Computed values

- Rb2PdF6 [P-3m1]: PBEsol low-frequency dielectric constant 6.8
- SrCa2SSe2 [Immm], -1.2% biaxial strain in the (001) plane: PBEsol low-frequency dielectric constant 11.8
- KInW2O8 [P-3m1]: PBEsol low-frequency dielectric constant 6.9
- Li2CaMgBrCl5 [P1]: r2SCAN low-frequency dielectric constant 8.6
- ordered Sc0.5In0.5N [C2/m]: PBEsol low-frequency dielectric constant 46.7
- Sr3LaY3O9 [R3]: PBEsol low-frequency dielectric constant 19.6
- Cs3TeO4F [P-43m], ε_biax = +1.5% in the (111) plane: PBEsol low-frequency dielectric constant 9.4
- Na3TeF [Pm-3m], at 2 GPa: r2SCAN low-frequency dielectric constant 8.1
- HfSn2O6 [P-31m], +1.2% uniaxial strain along [0001]: PBEsol low-frequency dielectric constant 17.7
- ordered ZnS0.25Se0.75 [I-42m], uniaxial [001] strain of +2%, laterally clamped: r2SCAN low-frequency dielectric constant 9.5
- BaSr2La4O9 [R3]: PBEsol low-frequency dielectric constant 37.2
- YScO4 [Cm], ε_biax = +1% in the (010) plane: PBEsol low-frequency dielectric constant 13.5